First-principles data

At the hybrid DFT (HSE06) level, tetragonal Li2AlBSe4 (space group I-4) shows an energy of formation of -0.92 eV per atom.

At the hybrid DFT (HSE06) level, rhombohedral Ti3Mo3IrCu (space group R3) shows an energy of formation of -0.25 eV per atom.

At the MS2 level, tetragonal CuAgB2S4 (space group I-4) (remark: doubtful: it includes the strain energy of another functional's geometry) shows an energy of formation of -0.28 eV per atom.

At the DFT (PBEsol) level, cubic Sc2SnSe4 (space group Fd-3m) shows an energy of formation of -1.27 eV per atom.

At the DFT (PBEsol) level, rhombohedral TlPbBr3 (space group R3c) shows an energy of formation of -0.97 eV per atom.

According to DFT (r2SCAN), MgScIrGe (space group F-43m) has an energy of formation of -0.59 eV per atom.

According to optB88-vdW, WAlS4 (space group Cmmm) has an energy of formation of -0.81 eV per atom.

At the PET-OMat-S (machine-learned potential) level, cubic CoV (space group Pm-3m) shows an energy of formation of -0.09 eV per atom.

According to DFT (PBEsol), LaMnGe (space group P4/nmm) has an energy of formation of -0.46 eV per atom.

According to mBEEF, tetragonal HfZr3Zn2 (space group P4mm) has an energy of formation of -0.21 eV per atom.

At the vdW-DF-C09 level, monoclinic CdSb2S4 (space group C2/m) shows an energy of formation of -0.55 eV per atom.

According to DFT (PBEsol), tetragonal CaGeAs2 (space group I-42d) has an energy of formation of -0.47 eV per atom.

According to DFT (r2SCAN), monoclinic BaSn2O3 (space group C2/c) has an energy of formation of -1.97 eV per atom.

At the MACE-MPA-0 (machine-learned potential) level, tetragonal SrMgTiPt2 (space group I-4m2) shows an energy of formation of -0.76 eV per atom.

At the hybrid DFT (HSE06) level, tetragonal TiPt3In2 (space group P4/mmm) (remark: doubtful: it includes the strain energy of another functional's geometry) shows an energy of formation of -0.78 eV per atom.

According to DFT (PBEsol), Si2Ge3 (space group C2/m) has an energy of formation of 0.01 eV per atom.